DFT results

HSE06 gives a Zr-for-Al substitution complexed with an Y-for-Al substitution (ZrAl–YAl) in AlN (aluminum nitride) (charge -1, spin 1, about Cs symmetry, nucleus: Al with 4 N at 1.80 to 1.92 Å, 3.23 Å from the atom with the most spin, mean of 2 alike) (remark: sensitive to the k-mesh) a ²⁷Al quadrupolar coupling constant of -4.74 MHz, a quadrupolar asymmetry parameter ηQ of 0.71, a spin density integrated over the atom's Voronoi cell of 0.012 electrons, an integrated s spin density inside the atomic PAW sphere of 0.002 electrons, a local p-channel spin population (PAW-sphere projection) of 0.003 electrons and an integrated d spin density inside the atomic PAW sphere of 0.002 electrons.